Simulation summary

With PBE0-D3(BJ)/SMD//B3LYP-D4 with no outer waters and a literature proton hydration energy, we obtain for RuO4(aq) + H2O = RuO4(OH)⁻ + H⁺ (remark: the same calculation in ωB97M-V/SMD missed its lab check; the method's mean absolute error on like measurements is 4.1 log units) a pKa (25 °C) of 24.0. Calculations on the reaction Mo(PhEt)2 → Mo(PhEt)* + PhEt (Mo(PhEt)2 = bis(ethylbenzene)molybdenum) on non-crystalline SiO2 with 4.1 surface OH groups per square nanometer (at a gas pressure of 10 Pa, in a 1.45 nm² simulation cell) with transition-state theory on ωB97M-V//r²SCAN+rVV10 (remark: r2SCAN+rVV10 missed its lab check on sticking probabilities; a lower path may exist; from a constrained structure, not a true saddle; one patch of a glass that a learned potential made; the slab has a lower form; with estimated vibrations) yield a log10 k_fwd (k_fwd in s⁻¹, adsorbed reactant) at 250 °C of -13.8. Calculations on a free pair of neutral magnesium and potassium atoms (lowest-energy electronic solution found, classical scattering integral over the repulsive part of the pair potential, energy as E_CM) with scalar-relativistic Hartree-Fock (remark: not checked against measurements) yield a cross section for momentum transfer at an energy of 100 eV of 3.27 Å², a cross section for momentum transfer at an energy of 300 eV of 1.62 Å², a cross section for momentum transfer at an energy of 1000 eV of 0.720 Å² and a cross section for momentum transfer at an energy of 3000 eV of 0.298 Å². With r²SCAN+rVV10, we obtain for the band of the bend of CH bonded to three C (mixed with the motion of the slab's own bonds; 32 modes per cell) on diamond (111) slab with every top-layer C capped by a single H (cell covering 0.9 square nanometres) (remark: not checked against measurements) an out-of-plane IR intensity per cell of 0.0 km/mol. With r²SCAN+rVV10, we obtain for H2S adsorbed on a bare amorphous HfO2 slab (undissociated, 0.84 molecules/nm²) (remark: one small patch, and a learned potential made the glass; at best metastable, as a reacted form is lower in r2SCAN+rVV10) an adsorbate net charge from Bader analysis of 0.03 e and an adsorption-induced change in vacuum level, ΔE_vac of -0.13 eV. Calculations on Al(CH3)2Cl* → Al(CH3)Cl* + CH3* on Al/Sc-terminated Al3Sc(111) with RPBE//rev-vdW-DF2 yield an intrinsic activation energy of the surface step, from the adsorbed reactant of 0.58 eV and a TS energy vs. gas-phase reactant of -0.01 eV. With r²SCAN-D4//ωB97X-D3(BJ), we obtain for the gas-phase dissociative electron attachment e⁻ + Si(OtBu) → Si⁻ + OtBu (remark: not checked against measurements) a minimum energy thermochemically required for the reaction at 0 K of 2.93 eV. With ωB97M-V//ωB97X-D3(BJ), we obtain for gaseous BCl(NH2) (name: amidochloroboron) (remark: not checked against measurements) a vertical ionization energy of 8.20 eV, an adiabatic IE of 6.68 eV, an electron affinity (vertical) of 0.28 eV, an adiabatic electron affinity (EA_a) of 0.75 eV and a vertical detachment energy of the anion of 1.35 eV. With r²SCAN, we obtain for SnS-structured SnS in the monolayer limit (under -2% uniaxial strain along the zigzag direction, armchair lattice constant fixed, relaxed from a polar initial structure) (remark: not checked against measurements) a lattice constant along the armchair (AC) axis of 4.485 angstrom, a lattice constant along the zigzag direction of 3.868 angstrom, a distance between the top and bottom atomic planes of 2.97 angstrom, an off-centre shift of the cations in the armchair direction of 0.499 angstrom, an in-plane 2D polarization of 396 pC/m and a Z_eff per metal atom over its polar displacement of 4.3 e. Calculations on an H atom (neighbours Ga at 1.60 Å (which has 3 O), In at 2.14 Å (5 O); nearest O at 2.54 and 2.58 Å) at interstitial H (charge -1; as H on metal; nearest metals Ga at 1.6 Å, In at 2.1 Å, Ga at 2.9 Å, Ga at 3.3 Å and Ga at 3.7 Å) in amorphous In-Ga-Zn oxide (In:Ga:Zn = 2:1:1) with LAK on r²SCAN geometries (remark: such values missed their lab check, which had only other elements; a learned potential made the glass; usually not the lowest form at this charge; includes a lasting rearrangement of the glass) yield a C_Q (e²qQ/h) of ²H of 0.068 MHz and a quadrupolar asymmetry of 0.29. Calculations on a neutral Si atom on In's site in clean InP(001)-(2×4) with surface heterodimers (cell cross-section 2.77 nm² parallel to the surface) with RPBE//r²SCAN+rVV10 (remark: r2SCAN+rVV10 missed its lab check) yield a ΔE_seg from layer 6 to the surface layer, negative when the atom prefers the surface layer of 0.20 eV, a segregation energy from the sixth atomic layer to the second atomic layer (a fourfold site next to one cation) (negative if favourable) of -0.26 eV, a segregation energy from the sixth atomic layer to the second atomic layer (a fourfold site next to two cations) (negative if favourable) of -0.17 eV, a segregation energy from the sixth atomic layer to the second atomic layer (a threefold site next to one cation) (negative if favourable) of 0.02 eV and a segregation energy from layer 6 to layer 4, negative if favorable of -0.41 eV. With BEEF-vdW on rescaled rev-vdW-DF2 geometries, we obtain for H in-diffusion at Al/Ir-terminated IrAl(110) (5 H adatoms per cell (9.8 per nm²), the least tightly bound one going from its lowest-energy absorbed state up to 2.15 Å deep to the lowest-energy one 2.15–4.3 Å deep, the rest staying on the surface) (remark: not checked against measurements) an overall barrier height excluding zero-point energy of 0.72 eV. Calculations on Pd_S point defect in suspended monolayer 2H-MoS2 with HSE06 (remark: a charge is only barely stable) yield a stable charge state at midgap Fermi level of 0.00 e, a maximum stable charge state of 0.00 e and a lowest thermodynamically stable charge state of -1 e. With PBEsol on r²SCAN geometries, we obtain for Cu incorporated on the Ti sublattice (Cu_Ti) in TiTaN2 (space group I4_1/amd) (ordered phase of the alloy) (remark: not checked against measurements) a defect formation energy of dissolved Cu, chemical potentials fixed by bulk Cu and bulk Ti of 4.32 eV. Calculations on an O atom (bonded to 3 Ga; 3.02 Å from the defect) at an O vacancy holding one H (charge +1; as H on metal; the missing O was bonded to 1 In and 2 Ga; nearest metals Ga at 1.9 Å, Ga at 2.0 Å, In at 2.3 Å, In at 3.3 Å and Ga at 3.5 Å) in amorphous In-Ga mixed oxide with a molar In-to-Ga ratio of 1:2 with LAK on r²SCAN geometries (remark: such values missed their lab check; a learned potential made the glass) yield an oxygen-17 quadrupolar coupling C_Q of 5.96 MHz. Calculations on gaseous In(NEtMe)3 (name: tris(ethylmethylamido)indium) with ωB97X-D3(BJ) yield a r(In-N) (center to ligand) of 2.024 angstrom, a smallest angle between two In–N bonds at the same In atom of 110 ° and a largest angle subtended at In by two N atoms of 130 °.